First-principles data

compound; symmetry; case; theory; remark; result
InAgSr3; -; slab model of the (001) surface, about 11 Å thick ({110} on the underlying tetragonal axes), with Tl for the outermost In; MVS; -; electron work function 2.9 eV
InPt2La2; P4/mbm, tetragonal; (100)-oriented surface, 3.9 Å film; MS0; doubtful; mean density of states in a window of roughly ±0.2 eV centred on EF 0.826 states/eV per atom
Ir2SrBaO6; P3m1, trigonal; -; r2SCAN; doubtful: the cell and its end members may not have kept one structure; ΔH_mix relative to BaIrO3 (P63mc) and SrIrO3 (P63mc) 6.330 meV/atom
Pt2TeSCl4; P1, triclinic; -; vdW-DF2; -; average volume per atom 27 A^3/atom
Ni3IrY2As4; P-4m2, tetragonal; Ir(Ni)^0 center (4-fold site), 30-atom cell, from the pure elements; HSE06; doubtful: it includes the strain energy of another functional's geometry; energy of formation -0.6 eV
Pt3Fe; P4/mmm, tetragonal; Mg(Pt) center (site 2 of 2), 1 in 24; r2SCAN; -; "mean density of states in a window of roughly ±0.4 eV centred on EF 0.670 states/eV per atom; net spin magnetisation per cell 0.060 μB; largest local magnetic moment (spin contribution) 3.623 μB"
CdHg2S3; Cc; (010) surface, 18.6 Å film; r2SCAN; -; conduction band minimum below the vacuum level 5.0 eV
Ni3Sn-type InTi3; -; Cu(In) center, 16.7% Cu; PBEsol; -; mean density of states in a window of roughly ±0.4 eV centred on EF 1.321 states/eV per atom
SnCdPbTe3; Imm2, orthorhombic; -; r2SCAN+SOC; doubtful: it includes the strain energy of another functional's geometry; ΔEf -0.3 eV atom⁻¹
Fe4Bi2SO8; Pm, monoclinic; middle pair; r2SCAN; not the ground state; "net spin magnetisation per cell 40 μB; largest local magnetic moment (spin contribution) 4.075 μB; pair interaction energy E_int (negative values indicate attraction) -0.864 eV"
MoZr2HfC4; C2/m, monoclinic; (010)-oriented surface, 8.1 Å film; r2SCAN; doubtful: it includes the strain energy of another functional's geometry; surface formation energy 3.1 J m⁻²
NiPdK2H6; P-3m1, trigonal; (11-20)-oriented surface, 11.2 Å film; LDA; -; calculated band gap 0.0 eV
Ni6PdCo5; Cmmm, orthorhombic; V(Co)^0 center (site 2 of 3), 36-atom cell, from the pure elements; PBEsol; -; energy of formation 1.7 eV
Ga2PtBa; R-3m, rhombohedral; (11-20)-oriented surface, 4.3 Å film; r2SCAN; -; surface formation energy 0.8 J m⁻²
Ga2Pt2Ba; -; slab model of the (100) surface, about 9 Å thick; PBEsol; -; mean density of states in a window of roughly ±0.2 eV centred on EF 0.461 states/eV per atom
BiFeSc4; C2/c, monoclinic; (001)-oriented surface, 7.7 Å film; r2SCAN; -; "mean nearest-neighbour (NN) spacing 2.567 Å; slab thickness between the outermost nuclei 6.755 Å; minimum nearest-neighbour distance 2.375 Å"